First-principles data

According to r2SCAN+rVV10, the reaction Si2H5* → SiH2* + SiH3* (decomposition of an adsorbed fragment; the group's SiH3 moves to a surface Ge atom that is bonded to its site, and its Si atom bonds to a surface Ge atom that is bonded to its site) at neighbouring atoms of two dimers in one row (Ge-Si2H5 and Ge-H) on otherwise clean germanium (001)-(2×1) surface (2.56 nm² surface cell) has a TS bond distance Si-Ge, shorter of the two bonds formed in the reaction of 2.75 Å, a TS bond distance Si-Ge, longer of the two bonds formed in the reaction of 2.78 Å, a TS bond length of the Si–Si bond that is cleaved of 2.52 Å and a minimum possible magnitude of the imaginary frequency at the saddle point of 77 cm⁻¹.